Computed values

## N on O's site with added H near the interface of amorphous Al2O3 on amorphous InGaZn4O7, 0.3 Å into the amorphous Al2O3 from interface 1
HSE06 results
remark: one site in one model; shallow levels aren't counted; includes a wider rearrangement of the stack; a more oxidized form may be more stable; a charge that is stable in HSE06 wasn't tried in r2SCAN
thermodynamically stable charge state with E_F at the valence band maximum of amorphous InGaZn4O7: 6 e
stable charge state with the Fermi level at the conduction band minimum of a-InGaZn4O7: 0.00 e

## nitrogen substituting for oxygen near the interface of amorphous HfO2 on amorphous InGaZn4O7, 2.8 Å from interface 2 in a-HfO2, coordinated by 3 Hf and 1 Zn
HISS results
remark: one site in one model; shallow levels aren't counted; includes a wider rearrangement of the stack; a more oxidized form may be more stable
thermodynamically stable charge state with E_F at the valence band maximum of amorphous InGaZn4O7: 5 e
stable charge state with the Fermi level at the conduction band minimum of a-InGaZn4O7: -1 e